Simulation summary

Calculations on polar o-phase HfO₂ (Pca21, No. 29) with S at an anion-site fraction of 1.56% (homogeneous switching, Pca2_1 → Pbcm → Pca2_1 with O crossing the cation planes, stress-free Hf₃₂O₆₃S cell) with r²SCAN+rVV10 (remark: this method missed its lab check; real films switch at far lower fields) yield a forward intrinsic coercive field (maximum-slope estimate from the switching path) of 16.1 MV/cm and an intrinsic coercive field from max. dE/dP along the path, backward switching of 16.1 MV/cm.
Calculations on (In, Y)-codoped w-AlN with In on 4.17% and Y on 4.17% of cation sites (no applied stress, one quasirandom Al₄₄In₂Y₂N₄₈ supercell, single-domain homogeneous reversal by way of the h-BN-type structure) with r²SCAN+rVV10 (remark: this method missed its lab check; real films switch at far lower fields) yield a forward intrinsic coercive field (maximum-slope estimate from the switching path) of 31.3 MV/cm and an intrinsic coercive field from max. dE/dP along the path, backward switching of 30.3 MV/cm.
With LDA, we obtain for anion-doped polar o-ZrO₂ with 3.12% of the anion sites occupied by N and 1.56% of the O sites vacant as charge compensation ((111) film, -2% biaxial strain, Zr₃₂O₆₁N₂ supercell, uniform polarization reversal via the tetragonal phase) (remark: the same calculation in r2SCAN+rVV10 missed its lab check; real films switch at far lower fields) a forward intrinsic coercive field (maximum-slope estimate from the switching path) of 9.4 MV/cm and an intrinsic coercive field from max. dE/dP along the path, backward switching of 8.9 MV/cm.
Calculations on polar orthorhombic (Pca21) Hf0.5Zr0.5O2 with Sr on 3.12% of the cation sites and compensating vacancies on 1.56% of the O sites ((001) film at -2% biaxial strain, one quasi-random Zr16Hf15SrO63 cell, uniform polarization reversal with oxygen crossing the cation planes, through Pbcm) with LDA (remark: the same calculation in r2SCAN+rVV10 missed its lab check; real films switch at far lower fields) yield a forward intrinsic coercive field (maximum-slope estimate from the switching path) of 19.4 MV/cm and an intrinsic coercive field from max. dE/dP along the path, backward switching of 21.9 MV/cm.